First-principles data

| Compound | Symmetry | Case | Theory | Remark | Mean electron effective mass [electron masses] |
|---|---|---|---|---|---|
| KBiTi2O6 | P4/mmm | at a pressure of 2.5 GPa | r2SCAN | - | 0.74 |
| h-BN | P63/mmc | -2.4% biaxial strain in the (0001) plane | rev-vdW-DF2 | - | 0.52 |
| ordered Sc0.4In0.2Al0.4N | C2/m | - | r2SCAN | - | 0.49 |
| TaVO5 | P2_1/m | - | PBEsol | doubtful | 3.19 |